## (2×2)-O_fcc/Ir(111) at θ_O = 0.25, C atom (bonded to 3 H and N; C-N 1.45 Å; one of 4 alike) of intact adsorbed HfCp(NMe2)3, adsorbate coverage of 0.98 per nm²
r²SCAN+rVV10 results
minimum C–H bond length: 1.09 Å
longest C–H bond: 1.10 Å
perpendicular height above the outermost heavy atom of the adsorbate-free substrate: 5.1 Å

## pristine tungsten (110) substrate, C atom (in C8H8O2Ru; bonded to 2 H and 2 C; one of 2 alike) of reacted tricarbonyl(1,3-cyclohexadiene)ruthenium (split into C8H8O2Ru (on W) and CO (on W)), adsorbate coverage of 0.88 per nm²
r²SCAN+rVV10 results
remark: other products may be lower
minimum C–H bond length: 1.09 Å
longest C–H bond: 1.10 Å
shortest C–C bond: 1.51 Å
max. C-C bond distance: 1.53 Å
perpendicular height above the outermost heavy atom of the adsorbate-free substrate: 4.7 Å

## amorphous SiO$_2$ with 4.1 Si-CH$_3$ groups/nm², C atom (in C2H5; bonded to 2 H and C, and to Si of the surface) of reacted AlEt3 (split into C4H10Al (on O) and C2H5 (on Si)), adsorbate coverage of 0.69 per nm²
r²SCAN+rVV10 results
remark: one small patch, and a learned potential made the glass; other products may be lower
minimum C–H bond length: 1.09 Å
longest C–H bond: 1.10 Å
bond length d(C-C): 1.53 Å
length of the C-Si bond to the substrate: 1.88 Å
perpendicular height above the outermost heavy atom of the adsorbate-free substrate: -0.3 Å

## clean p(2×2)-reconstructed Si$_{0.5}$Ge$_{0.5}$(100) surface with asymmetric dimers, C atom (in C4H10Al; bonded to 3 H and C; one of 2 alike) of reacted AlEt3 (split into C4H10Al (on Ge) and C2H5 (on Si)), adsorbate coverage of 0.82 per nm²
r²SCAN+rVV10 results
remark: one random arrangement of the alloy; other products may be lower
minimum C–H bond length: 1.09 Å
longest C–H bond: 1.10 Å
bond length d(C-C): 1.53 Å
perpendicular height above the outermost heavy atom of the adsorbate-free substrate: 1.7 Å

## β-Si3N4(0001) with 6.0 NH2 and 6.0 NH per nm², C atom (in C6H16HfN2; bonded to 3 H and N; one of 2 alike) of the adsorbed product of the step N-H* + N-Hf(NEtMe)3* → (N)2Hf(NEtMe)2* + HNEtMe (earlier: Hf(NEtMe)4 binds at N-H and loses NEtMe as HNEtMe), coverage 0.67 per nm²
r²SCAN+rVV10 results
remark: the product may have lower forms
minimum C–H bond length: 1.09 Å
longest C–H bond: 1.10 Å
d(C–N): 1.45 Å
perpendicular height above the outermost heavy atom of the adsorbate-free substrate: 3.5 Å

## bare Mo(110), C atom (bonded to 3 H and C; one of 3 alike) of intact adsorbed AlEt3, coverage 0.89 per nm²
r²SCAN+rVV10 results
remark: at best metastable, as a reacted form is lower
minimum C–H bond length: 1.09 Å
longest C–H bond: 1.10 Å
bond length d(C-C): 1.53 Å
perpendicular height above the outermost heavy atom of the adsorbate-free substrate: 3.4 Å

## pristine rhodium (111) substrate, C atom (in C2H5; bonded to 2 H and C, and to 2 Rh of the surface) of reacted ZnEt2 (split into C2H5Zn (on Rh) and C2H5 (on Rh)), adsorbate coverage of 1.01 per nm²
r²SCAN+rVV10 results
remark: other products may be lower
minimum C–H bond length: 1.10 Å
longest C–H bond: 1.16 Å
bond length d(C-C): 1.52 Å
shortest adsorbate–surface C–Rh distance: 2.10 Å
length of the longest bond from carbon to surface rhodium: 2.35 Å
perpendicular height above the outermost heavy atom of the adsorbate-free substrate: 1.9 Å

## bare RuAl(110), C atom (bonded to 3 H and N; C-N 1.47 Å; one of 6 alike) of intact adsorbed Ti(NMe2)4, coverage 1.00 per nm²
r²SCAN+rVV10 results
minimum C–H bond length: 1.08 Å
longest C–H bond: 1.10 Å
perpendicular height above the outermost heavy atom of the adsorbate-free substrate: 3.0 Å

## bare Ru(0001), C atom (bonded to 2 H, C and S) of intact adsorbed EtSH, coverage 0.99 per nm²
r²SCAN+rVV10 results
remark: at best metastable, as a reacted form is lower
minimum C–H bond length: 1.09 Å
longest C–H bond: 1.10 Å
bond length d(C-C): 1.51 Å
d(C–S): 1.84 Å
perpendicular height above the outermost heavy atom of the adsorbate-free substrate: 3.2 Å

## pristine monoclinic HfO$_2$($\bar{1}$11), C atom (bonded to 3 H and C; one of 2 alike) of intact adsorbed ZnEt2, adsorbate coverage of 0.76 per nm²
r²SCAN+rVV10 results
minimum C–H bond length: 1.09 Å
longest C–H bond: 1.10 Å
bond length d(C-C): 1.53 Å
perpendicular height above the outermost heavy atom of the adsorbate-free substrate: 1.8 Å

## structurally distorted (100)-oriented cubic TaN with a bare surface, C atom (bonded to 3 H and N; one of 6 alike) of intact adsorbed HfCp(NMe2)3, adsorbate coverage of 0.65 per nm²
r²SCAN+rVV10 results
remark: the thin slab distorts; the surface is metastable, as it has a lower form; a bond of the surface opens
minimum C–H bond length: 1.09 Å
longest C–H bond: 1.10 Å
d(C–N): 1.47 Å
perpendicular height above the outermost heavy atom of the adsorbate-free substrate: 2.2 Å

## bare C54-TiSi2(001), C atom (bonded to 2 H and 2 C; one of 2 alike) of intact adsorbed BuSH, coverage 0.64 per nm²
r²SCAN+rVV10 results
remark: the thin slab distorts; the surface is metastable, as it has a lower form
minimum C–H bond length: 1.09 Å
longest C–H bond: 1.10 Å
shortest C–C bond: 1.52 Å
max. C-C bond distance: 1.53 Å
perpendicular height above the outermost heavy atom of the adsorbate-free substrate: 3.5 Å

## bare Pnma-NiSi(010) (shortest cell edge along b), C atom (bonded to 3 H and C; one of 3 alike) of intact adsorbed GaEt3, adsorbate coverage of 0.89 per nm²
r²SCAN+rVV10 results
remark: the thin slab distorts; the surface is metastable, as it has a lower form; partly dissociated, with a bond stretched by over 18%; at best metastable, as a reacted form is lower
minimum C–H bond length: 1.09 Å
longest C–H bond: 1.10 Å
bond length d(C-C): 1.52 Å
perpendicular height above the outermost heavy atom of the adsorbate-free substrate: 3.0 Å

## Cl/Si(100)-(2×1) (1 ML, one Cl per dimer atom), C atom (in C2H5; bonded to 2 H and C, and to Si of the surface) of reacted GaEt3 (split into C4H10ClGa (with Cl from the slab, with no bond to the surface) and C2H5 (on Si)), adsorbate coverage of 0.85 per nm²
r²SCAN+rVV10 results
remark: other products may be lower
minimum C–H bond length: 1.09 Å
longest C–H bond: 1.10 Å
bond length d(C-C): 1.52 Å
length of the C-Si bond to the substrate: 1.88 Å
perpendicular height above the outermost heavy atom of the adsorbate-free substrate: 0.0 Å

## clean NiAl(110) surface, C atom (bonded to 3 H and N; one of 2 alike) of intact adsorbed SiH3(NMe2), adsorbate coverage of 1.08 per nm²
r²SCAN+rVV10 results
minimum C–H bond length: 1.09 Å
longest C–H bond: 1.10 Å
d(C–N): 1.48 Å
perpendicular height above the outermost heavy atom of the adsorbate-free substrate: 3.0 Å

## bare α-Al2O3(0001), C atom (in C2H5; bonded to 3 H and C; one of 2 alike) of reacted AlEt3 (split into C2H5Al (on O) and 2 × C2H5 (on Al)), coverage 0.73 per nm²
r²SCAN+rVV10 results
remark: other products may be lower
minimum C–H bond length: 1.09 Å
longest C–H bond: 1.10 Å
bond length d(C-C): 1.54 Å
perpendicular height above the outermost heavy atom of the adsorbate-free substrate: 3.1 Å

## amorphous InGaZnO$_4$ with a surface OH density of 6.9 nm⁻², C atom (in C2H6Al; bonded to 3 H and Al; one of 2 alike) of reacted AlMe3 (split into C2H6Al (on O) and CH3 (on Ga)), adsorbate coverage of 0.86 per nm²
r²SCAN+rVV10 results
remark: one small patch, and a learned potential made the glass; the surface is metastable, as it has a lower form; other products may be lower
minimum C–H bond length: 1.09 Å
longest C–H bond: 1.10 Å
d(C–Al): 1.97 Å
perpendicular height above the outermost heavy atom of the adsorbate-free substrate: 1.3 Å

## AlN(0001), with three F for every four top Al atoms, C atom (in C2H6Al; bonded to 3 H and Al, and to Al of the surface) of reacted AlMe2Cl (split into C2H6Al (on Al and F) and Cl (on Al)), coverage 1.00 per nm²
r²SCAN+rVV10 results
remark: the slab has an unscreened polarization field; other products may be lower
minimum C–H bond length: 1.10 Å
longest C–H bond: 1.11 Å
d(C–Al): 2.02 Å
length of the C-Al bond to the substrate: 2.10 Å
perpendicular height above the outermost heavy atom of the adsorbate-free substrate: 0.4 Å

## TiN(111) with a full NH adlayer extending the nitrogen sublattice, C atom (in C6H18HfN3; bonded to 3 H and N; one of 6 alike) of the adsorbed product of the step N-H* + Hf(NMe2)4 → N-Hf(NMe2)3* + HNMe2, adsorbate coverage of 1.08 per nm²
r²SCAN+rVV10 results
remark: an idealized termination; the product may have lower forms
minimum C–H bond length: 1.09 Å
longest C–H bond: 1.11 Å
d(C–N): 1.44 Å
perpendicular height above the outermost heavy atom of the adsorbate-free substrate: 2.9 Å

## bare Cu(111), C atom (in C2H6ClSi; bonded to 3 H and Si; one of 2 alike) of reacted SiMe2Cl2 (split into C2H6ClSi (on Cu) and Cl (on Cu)), coverage 1.14 per nm²
r²SCAN+rVV10 results
remark: other products may be lower
minimum C–H bond length: 1.09 Å
longest C–H bond: 1.10 Å
d(C–Si): 1.88 Å
perpendicular height above the outermost heavy atom of the adsorbate-free substrate: 3.1 Å